Relaxed structures from a DFT study of TaCp(CO)2 adsorbed on N-terminated ε-TaN(10-11)

They can include metastable forms and reference structures, such as a clean host or a free molecule. Learned potentials proposed many of the starting structures, and made any amorphous part.

A slab (C7H5N84O2Ta85), relaxed in rev-vdW-DF2 with the first 98 atoms held:
183
Lattice="14.9646 0 0 -5.2147 13.088 0 0 0 27.5" pbc="T T F"
N 11.251 1.442 6
N 1.955 3.312 6
N 7.623 5.182 6
N -1.673 7.051 6
N 3.996 8.921 6
N 9.664 10.791 6
N 0.368 12.661 6
Ta 7.607 0.112 6.553
Ta 13.276 1.981 6.553
Ta 3.98 3.851 6.553
Ta 9.648 5.721 6.553
Ta 0.352 7.59 6.553
Ta 6.02 9.46 6.553
Ta -3.276 11.33 6.553
N 3.023 0.073 6.961
Ta 1.599 1.541 6.961
N 8.692 1.943 6.961
Ta 7.267 3.411 6.961
N -0.604 3.812 6.961
Ta -2.029 5.281 6.961
N 5.064 5.682 6.961
Ta 3.64 7.15 6.961
N 10.732 7.552 6.961
Ta 9.308 9.02 6.961
N 1.436 9.422 6.961
Ta 0.012 10.89 6.961
N 7.105 11.291 6.961
Ta 5.68 12.76 6.961
Ta 4.886 1.101 7.369
Ta 10.555 2.971 7.369
Ta 1.259 4.841 7.369
Ta 6.927 6.711 7.369
Ta -2.369 8.58 7.369
Ta 3.3 10.45 7.369
Ta 8.968 12.32 7.369
N -0.182 1.239 7.922
N 5.487 3.109 7.922
N 11.155 4.979 7.922
N 1.859 6.848 7.922
N 7.527 8.718 7.922
N -1.769 10.588 7.922
N 3.9 12.457 7.922
N 6.716 0.673 8.447
N 12.385 2.542 8.447
N 3.089 4.412 8.447
N 8.757 6.282 8.447
N -0.539 8.151 8.447
N 5.129 10.021 8.447
N -4.167 11.891 8.447
Ta 8.741 1.212 9
Ta -0.555 3.081 9
Ta 5.113 4.951 9
Ta 10.782 6.821 9
Ta 1.486 8.69 9
Ta 7.154 10.56 9
Ta -2.142 12.43 9
Ta 12.029 0.772 9.408
N 4.157 1.173 9.408
Ta 2.733 2.641 9.408
N 9.826 3.043 9.408
Ta 8.401 4.511 9.408
N 0.529 4.912 9.408
Ta -0.895 6.381 9.408
N 6.198 6.782 9.408
Ta 4.773 8.251 9.408
N -3.098 8.652 9.408
Ta 10.442 10.12 9.408
N 2.57 10.521 9.408
Ta 1.146 11.99 9.408
N 8.239 12.391 9.408
Ta 0.352 0.332 9.816
Ta 6.02 2.201 9.816
Ta 11.689 4.071 9.816
Ta 2.393 5.941 9.816
Ta 8.061 7.811 9.816
Ta -1.235 9.68 9.816
Ta 4.433 11.55 9.816
N 10.248 0.469 10.369
N 0.952 2.339 10.369
N 6.62 4.209 10.369
N 12.289 6.078 10.369
N 2.993 7.948 10.369
N 8.661 9.818 10.369
N -0.635 11.688 10.369
N 7.85 1.772 10.894
N -1.446 3.642 10.894
N 4.223 5.512 10.894
N 9.891 7.382 10.894
N 0.595 9.251 10.894
N 6.263 11.121 10.894
N -3.033 12.991 10.894
Ta 4.206 0.442 11.447
Ta 9.875 2.312 11.447
Ta 0.579 4.181 11.447
Ta 6.247 6.051 11.447
Ta -3.049 7.921 11.447
Ta 2.619 9.79 11.447
Ta 8.288 11.66 11.447
Ta 0.259 7.472 11.849
Ta 2.297 13.087 11.844
N 14.589 0.389 11.879
Ta 13.174 1.864 11.871
N 5.291 2.266 11.86
Ta 3.875 3.736 11.858
N 10.961 4.142 11.854
Ta 9.546 5.608 11.854
N 1.671 6.001 11.857
N 7.343 7.872 11.857
Ta 5.932 9.346 11.856
N -1.961 9.747 11.856
Ta -3.375 11.217 11.855
N 3.713 11.615 11.857
Ta 1.482 1.414 12.288
Ta 7.146 3.292 12.273
Ta 12.822 5.175 12.26
Ta 3.526 7.042 12.264
Ta 9.2 8.91 12.273
Ta -0.092 10.776 12.263
Ta 5.557 12.669 12.255
N 11.36 1.588 12.781
N 2.07 3.429 12.796
N 7.76 5.313 12.799
N -1.528 7.184 12.79
N 4.145 9.054 12.794
N 9.806 10.93 12.831
N 0.523 12.791 12.798
N 3.334 0.977 13.325
N 8.964 2.838 13.336
N -0.329 4.712 13.317
N 5.345 6.582 13.326
N 11.019 8.442 13.329
N 1.734 10.296 13.318
N 7.347 12.172 13.32
Ta 5.409 1.548 13.941
Ta 11.038 3.47 13.919
Ta 1.765 5.322 13.929
Ta 7.422 7.211 13.938
Ta -1.865 9.07 13.933
Ta 3.808 10.958 13.927
Ta 9.371 12.767 14.011
Ta 8.551 1.032 14.259
Ta -0.773 2.948 14.267
N 6.42 3.405 14.341
Ta 4.945 4.793 14.259
N 12.102 5.29 14.315
Ta 10.607 6.647 14.273
N 2.812 7.158 14.323
Ta 1.315 8.507 14.274
N 8.5 9.022 14.343
Ta 6.989 10.355 14.275
N -0.763 10.867 14.328
Ta -2.218 12.257 14.309
N 4.819 12.782 14.294
N 0.711 1.55 14.463
Ta 11.935 0.706 14.644
Ta 8.314 4.487 14.606
Ta -0.961 6.343 14.593
Ta 4.707 8.217 14.591
Ta 10.428 10.063 14.598
Ta 1.107 11.906 14.596
Ta 2.656 2.569 14.651
N 12.464 2.593 15.141
N 3.217 4.445 15.148
N 5.236 10.041 15.15
N 6.835 0.638 15.169
N 8.849 6.306 15.161
N -0.434 8.163 15.162
N -3.984 11.871 15.338
O 4.239 1.706 15.81
C 8.285 12.695 15.778
C 3.238 0.781 15.914
Ta 1.287 0.582 16.324
O 7.237 12.852 16.499
H 13.715 2.096 17.378
H 1.078 3.476 17.558
C -0.306 1.718 17.769
C 0.916 2.449 17.88
C -0.091 0.417 18.323
H 8.911 12.721 18.403
C 1.886 1.595 18.463
H 2.927 1.845 18.646
C 1.263 0.339 18.736
H -3.466 12.559 19.177
